Computed values

ωB97M-V/SMD//B3LYP-D4 with no outer waters predicts that [Zn(HPO4)(H2O)5] in aqueous solution (octahedral, singlet, ligand bound by 1 phosphoryl O, protonated at phosphoryl O; ligand, in any protonation state: phosphate) has a Wiberg bond order from Zn to the ligand's phosphoryl O of 0.16, a lowest Wiberg index between zinc and an aqua ligand of 0.10 and a largest Zn–O(water) Wiberg bond index of 0.11.
ωB97M(2)//PBE0-D3(BJ) predicts that the gas-phase reaction Co(Me-amd)2 → CoH(Me-amd) + CH3NC(CH3)NCH2 (Me-amd: N,N'-dimethylacetamidinate) (remark: not checked against measurements; a ground state's spin is unsure) has an enthalpy of reaction at 298 K of 268.3 kJ/mol.
RPBE//rev-vdW-DF2 predicts that the surface reaction AlF2I_ads → AlFI_ads + F_ads on NiAl(110), Al/Ni termination (remark: this method puts whole depositions too far uphill; a bond is so stretched that an adsorbate may be little more than its pieces) has a ΔE of reaction with adsorbates at infinite separation of 0.53 eV.
r²SCAN-D4//ωB97X-D3(BJ) predicts that the reaction CF3OCF=CF2(g) + e⁻ → CF3OCCF2⁺(g) + F(g) + 2e⁻ (parent molecule: perfluoro(methyl vinyl ether)) has a 0 K thermochemical limit for the reaction of 14.00 eV.
ωB97X-D3(BJ) gives gaseous WCl5(SH)⁻ (doublet, anion of: pentachloro(sulfanyl)tungsten) a zero-point vibrational energy (ZPVE) of 0.436 eV, a lowest harmonic vibrational wavenumber of 77 cm^-1 and a highest harmonic vibrational frequency of 2733 cm^-1.
transition-state theory on ωB97M-V//r²SCAN+rVV10 with a CCSD(T) cluster correction gives the reaction SiH3CH3(g) → SiH2CH3* + H* (dissociative adsorption; SiH2CH3 goes to the Ge atom and H to the Si atom) at the two atoms of one dimer (bare Si and bare Ge) on H/Si(001)-(2×1), H-covered everywhere but the reaction site (slab model with a 2.36 nm² lateral cell) (remark: r2SCAN+rVV10 missed its lab check on barriers) a lg(r/s⁻¹) per free surface site, gas → TS, 1 Torr, 400 °C of 1.9, a lg(r/s⁻¹) per free surface site, gas → TS, 1 Torr, 600 °C of 1.9, a lg(r/s⁻¹) per free surface site, gas → TS, 1 Torr, 800 °C of 1.9, a lg(r/s⁻¹) per free surface site, gas → TS, 1 Torr, 1000 °C of 2.0, a log10[k(400 °C)/s⁻¹], starting from the adsorbed state of 8.9 and a log10[k(600 °C)/s⁻¹], starting from the adsorbed state of 9.6.
r²SCAN + Landauer transport predicts that the interface of fcc Cu and R-3m CaSi2 with Cu(111) ∥ CaSi2(11-20) (lower crystal first, 12:1 ratio of surface cells, max. strain 1.4%, 1° between close-packed directions of adjacent crystals) (remark: this method missed its lab check on sharp joins of pure metals; an idealized interface; sensitive to the cell, as the crystal has few channels) has a RA of 5.88 fΩ m², a mean reflection coefficient for electrons arriving from the bottom Cu layer of 90.0 %, a mean R for electrons entering the interface from the upper CaSi2 of 41.1 % and a G/A (Landauer) of 0.1115 ×10¹⁵ S/m².
r²SCAN+rVV10 predicts that the reaction O-H* + BuCN → O-(BuCN·H)* (BuCN = pentanenitrile) on amorphous Al2O3 film surface with an areal OH density of 7.2/nm² (1.11 nm² of surface per supercell) (remark: one patch of a glass that a learned potential made; the slab has a lower form) has a H–N separation at the saddle point for the bond that forms of 1.25 Å, a C–O separation at the saddle point for the bond that forms of 2.02 Å, a dTS(O–H) of the bond cleaved in the reaction of 1.22 Å, a minimum possible magnitude of the transition state's imaginary frequency of 559 cm^-1 and a zero-point vibrational energy (ZPVE) correction to the transition-state energy vs separated reactants of -0.03 eV.
RPBE at r²SCAN's lattice predicts that H_i–O_i in ordered Hf0.5Zr0.5O2 (space group Pc) (polar orthorhombic phase, Hf and Zr in alternate (001) planes, charge -3, C1 symmetry, local vibrational mode: the highest of 4) has a harmonic frequency calculated in the 96-atom host supercell with one k-point of 1657 cm^-1.
RPBE//rev-vdW-DF2 gives hcp Co (remark: only collinear orders in a small cell were searched) a total magnetization per formula unit of 1.61 μB and a largest atomic magnetic moment of 1.61 μB. As measured, it has an ordered moment of 1.72 μB (for Co, 0 K, neutron diffraction).
HSE06 (relaxed in HSE06) gives the N2 interstitial in amorphous In-Zn oxide with a cation ratio of In:Zn = 1:2 (adjacent to a void, where the 0 charge state is an intact N2 molecule with one N coordinated to no cation and the other to Zn at 2.29 Å, EF at the conduction band edge, with respect to gaseous N2) (remark: a learned potential made the glass; not checked against measurements; without dispersion; one site in one model) a formation energy at charge 0 of 2.70 eV.
r²SCAN+rVV10 predicts that an M-phase (P21/c) HfO2 (010) film with 6 layers of metal ions and vacuum on both sides (O → 2 Cl substitution, 1 per 26 Å² on each side) (remark: not checked against measurements; the k-mesh can miss a band edge) has an ionization energy averaged over both surfaces of 8.28 eV, an average electron affinity (EA) of the top and bottom surfaces of 3.95 eV and a calculated band gap Eg (counting any surface states) of 4.33 eV.
r2SCAN predicts that C on Si's site next to Ti on Si's site in 4H-SiC (space group P63mc) (4H polytype, charge 0, C1 symmetry, atom: the defect's C, with 4 C as neighbours) (remark: the defect has a further local mode, which wasn't calculated) has an Einstein frequency along the stiffest axis (all other atoms fixed) of 721 cm^-1, a middle principal Einstein frequency of the atom with the rest of the lattice held fixed of 678 cm^-1 and an Einstein-oscillator wavenumber ν̃_E for one atom vibrating along its axis of smallest force constant in an otherwise rigid lattice of 673 cm^-1.
r²SCAN+rVV10 gives the reaction SiCl2(g) + H* → SiHCl2* (insertion in a surface bond) at a surface Ge atom on H-covered Ge(001)-2×1 (2.56 nm² cell) (remark: not checked against measurements) a ΔE‡ (from the adsorbed state) of 0.62 eV, a transition-state energy relative to the separated reactants of -0.10 eV, a barrier for the reverse reaction of 2.10 eV and an overall energy barrier (largest rise from any state to a later one) of 0.62 eV.
r2SCAN gives Pca2₁ Hf0.5Zr0.5O2 with 3.12% Ca on cation sites, compensated by vacancies on 1.56% of O sites (epitaxially strained to the (001) plane of the polar phase at 0% biaxial strain, in its own lowest-energy orientation, single Zr16Hf15CaO63 SQS) (remark: not checked against measurements) a shortest pseudocubic lattice parameter of 5.056 Å, an intermediate pseudocubic lattice constant of 5.098 Å and a longest pseudocubic lattice constant of 5.269 Å.
r²SCAN with a full core hole gives an O atom (neighbours Zn at 2.02 Å (which has 3 O), Zn at 2.03 Å (5 O), In at 2.06 Å (5 O), In at 2.15 Å (5 O); 2.67 Å from the defect) at an O vacancy (charge 0; the missing O was bonded to 3 In and 1 Zn; nearest metals Zn at 1.8 Å, In at 2.0 Å, In at 2.5 Å, In at 2.7 Å and Zn at 2.8 Å) in amorphous indium zinc oxide with an atomic In:Zn ratio of 1:1 (remark: such values missed their lab check; a learned potential made the glass) an E_onset(with defect) − E_onset(without defect) for the same atom's O K-edge absorption of -0.39 eV and an O K-edge XAS centroid shift vs. the same atom in the defect-free structure of 0.00 eV.
r²SCAN+rVV10 predicts that SiMe3(NMe2) adsorbed on α-cristobalite SiO2(101) with 4.9 Si-CH3 per nm² (undissociated, 0.61 molecules/nm²) has a Bader net charge on the adsorbed molecule or its fragments of 0.02 e and a vacuum-level change caused by the adsorbate of -0.04 eV.
rev-vdW-DF2 gives substitutional Ge at a site 1.2 Å below the Cu(110) surface a perpendicular height of germanium measured from the outermost atoms of the clean surface of -0.82 Å, a deviation of the germanium atom from the regular lattice position of 0.34 Å, a r(Ge–nearest Cu) of 2.46 Å, a net charge on germanium (Bader partitioning) of 0.04 e and a maximal displacement magnitude among host atoms of 0.13 Å.
BEEF-vdW on rescaled rev-vdW-DF2 geometries predicts that a layer of atomic H on the Si-terminated IrSi(011) surface (axes b < a < c, 10.2 H atoms/nm²) (remark: the same calculation in rev-vdW-DF2 missed its lab check on pure metals) has a mean adsorption energy per H atom (H taken from gaseous ½ H2, negative if exothermic) of -0.40 eV.
LAK on r²SCAN geometries gives an O atom (bonded to 4 In; to 3 In without the defect; 2.65 Å from the defect) at interstitial H (charge -1; as H on metal; nearest metals In at 1.8 Å, In at 2.6 Å, In at 2.7 Å, In at 3.0 Å and In at 3.1 Å) in amorphous indium zinc oxide with an atomic In:Zn ratio of 5:1 (remark: such values missed their lab check; a learned potential made the glass; usually not the lowest form at this charge) a C_Q(¹⁷O) of -2.71 MHz.
r²SCAN + Landauer transport predicts that the Mo-doped (11-23)[1-100] symmetric tilt grain boundary in hcp Ru (substitutional (Ru replaced), solute loading 1.21 atoms per nm²) (remark: this method missed its lab check on pure metals' clean boundaries; may not be converged) has a ΔRA relative to the clean boundary of -0.005 fΩ m², a RA of 0.645 fΩ m², a mean electron reflectivity of 52.9 % and a G/A (Landauer) of 0.8205 ×10¹⁵ S/m².
HSE06 gives a Ga_P center in InP (overall spin moment 2 μB when the defect charge is +2, 3 μB when it is +1) (remark: one charge is never the lowest (negative U); the same atoms are lower as another defect; the spin is unsure; from an extrapolated curve; such barriers missed their lab check, and real ones can be far lower) a classical electron capture barrier at charge +2 from the configuration coordinate diagram of 0.11 eV.
rev-vdW-DF2 gives the reaction CH3C(CH)NC* → CH3CCH* + CN* on Co/Si-terminated CoSi(100) (remark: this method missed its lab check) an Ea from the adsorbed reactant of 0.98 eV.
r²SCAN+rVV10 gives one He atom on free-standing monolayer 1H-WSe2 with two Se vacancies, one in each face and as close as they can be (at the transition state for passing through) (remark: bonds of the sheet break open) a host-sheet strain energy E_strain of 1.59 eV and a total spin magnetic moment of 0.00 μB.